Calculated properties

We ran DFT (r2SCAN) on Mg7Bi in P-6m2 and found that its average Bader volume of Mg is 14.5 Å3 and its average Bader volume of Bi is 53.2 Å3.
When Nd(NH2SO3)3·2H2O in P-1 is calculated with r2SCAN+rVV10, the B/G ratio is 1.76, the longitudinal wave speed c_L is 4.30 km/s, the shear-wave speed c_s is 2.45 km/s, the v_m is 2.72 km/s, the Debye temperature θ_D is 376 K and the minimum lattice thermal conductivity κ_min is 1.1 W/(m K).
We ran r2SCAN+U on Ba2YFe3O8 in P4/mmm and found that its formation energy per atom is -2.56 eV per atom.
We ran DFT (r2SCAN) on CsPO2S in P2_1/c and found that its mean net atomic charge of Cs from Bader analysis is 0.89 e, its mean net atomic charge of P from Bader analysis is 3.38 e, its mean net atomic charge of O from Bader analysis is -1.58 e and its mean net atomic charge of S from Bader analysis is -1.11 e.